DFT results

r²SCAN predicts that NiCoAs (P-62m) has a formation energy of -0.09 eV atom⁻¹.
r²SCAN predicts that CuPdZrMg (F-43m) has a formation energy of -0.43 eV atom⁻¹.
rVV10 gives a sheet of TiTe (P4/nmm) (1 layer) a formation energy of -0.50 eV atom⁻¹.
GGA-PBEsol gives Mo3GaB3 (Imm2) a formation energy of -0.32 eV atom⁻¹.
GGA-PBEsol gives Zn4SSe2Te (Amm2) a formation energy of -0.60 eV atom⁻¹.
LDA gives Ge7Si6C3 (R3m) a formation energy of 0.42 eV atom⁻¹.
HSE gives Ni7Ir3 (C2/m) (remark: doubtful: it includes the strain energy of another functional's geometry) a formation energy of 0.21 eV atom⁻¹.
r²SCAN predicts that CuFe4Hf5 (P4/mmm) has a formation energy of -0.12 eV atom⁻¹.